First-principles data

α-cristobalite SiO2(101) slab bearing 4.9 single silanols (≡Si-OH) per square nanometer of surface, band of the torsion of OH bonded to Si (mixed with the bend of MoH bonded to two N and O; the highest in wavenumber of 3 such; one mode per cell) at the reacting site after the step O-Mo(NMe2)3* → O-MoH(NMe2)2* + MeN=CH2 (earlier: Mo(NMe2)4 binds at O-H and loses NMe2 as HNMe2), 1.6 nm² cell; r2SCAN+rVV10 (remark: not checked against measurements; the product may have lower forms); infrared intensity per cell for polarization perpendicular to the surface: 10 km/mol